DFT results

| formula | space group | system | method | remark | result |
|---|---|---|---|---|---|
| LaIrRhAs₂ | P4/nmm, tetragonal | (100) surface plane, 6.5-Å-thick slab | rev-vdW-DF2 | doubtful: it includes the strain energy of another functional's geometry | γ_surf 1.30 J m-2 |
| Si₄C | Imm2, orthorhombic | Bi substitutional on Si (site 2 of 5), 1 in every 40 substituted | BEEF-vdW | - | density of states within about 0.4 eV of the Fermi energy 0.105 states/eV per atom |